First-principles data

1. Si(100)-(2×1), with one Cl on each dimer atom, etch step (*Si)2(*SiCl)SiCl + Cl2(g) → (*Si)2SiCl2 + *SiCl2 (Cl2 breaking the Si-Si dimer bond; biaxially strained by +2%), 1.23 nm² cell: HSE06-D3(BJ)//r2SCAN+rVV10 (remark: its k-points omit Γ, so the gap may be too wide) calculated gap of the thin slab with its surface states (before the step) 1.91 eV, highest occupied level of the slab (before the step, relative to vacuum) -6.67 eV, lowest unoccupied level of the slab (before the step, relative to vacuum) -4.76 eV, calculated gap of the thin slab with its surface states (with the products adsorbed) 2.02 eV
2. α-Al2O3(0001) bearing 15.3 bridging OH per nm² (hydroxylated), reaction O-H* + (O)2Si(OEt)2* → (O)3Si(OEt)* + EtOH (later ligand exchange; following O-H* + Si(OEt)4 → O-Si(OEt)3* + EtOH and then O-H* + O-Si(OEt)3* → (O)2Si(OEt)2* + EtOH; the grafted Si is bonded to two O of the surface), simulation box cross-sectional area: 1.37 nm2: HSE06-D3(BJ)//r2SCAN+rVV10 calculated gap of the thin slab with its surface states (before the step) 5.78 eV, highest occupied level of the slab (before the step, relative to vacuum) -6.39 eV, lowest unoccupied level of the slab (before the step, relative to vacuum) -0.61 eV, calculated gap of the thin slab with its surface states (after the step, with any gaseous product gone) 5.98 eV, highest occupied level of the slab (after the step, with any gaseous product gone, relative to vacuum) -6.70 eV, lowest unoccupied level of the slab (after the step, with any gaseous product gone, relative to vacuum) -0.72 eV